First-principles data

We ran PBEsol on the GaPN2O(010) surface (Cm) (17.6 Å slab) and found that its CBM depth below vacuum is 4.3 eV. We ran LDA on a nanosheet of In2PBr (Pmn21) (layer count 1) and found that its CBM depth below vacuum is 5.6 eV. When the GaAlSb2(11-20) surface (P3m1) (6.6 Å slab) is calculated with r²SCAN, the calculated minimum direct band gap is 1.125 eV. When a sheet of Bi3Se4 (R-3m) (1 layer) is calculated with LDA, the density of states N(E) averaged over approximately E_F ± 0.2 eV is 0.343 states/eV per atom. We ran PBE+D3(BJ) on substitutional S on the Br site (S_Br) in RuBr3 (ruthenium tribromide) (P63/mcm) (1 out of 18) and found that its density of states N(E) averaged over approximately E_F ± 0.4 eV is 0.660 states/eV per atom. When a neutral F interstitial in PI3 (R-3) (32-atom cell) is calculated with r2SCAN+rVV10, the net spin magnetic moment per cell is 1 μB and the highest spin moment of any atom is 0.162 μB. We ran r²SCAN on Zn4Se2STe (Pmm2) and found that its calculated bandgap is 1.5 eV. We ran HSE06 on Si substituting for Al (site 2 of 2) in GaAl2N3 (P3m1) (1 in 8) (remark: doubtful) and found that its net spin magnetic moment per cell is 0.000 μB and its highest spin moment of any atom is 0.000 μB.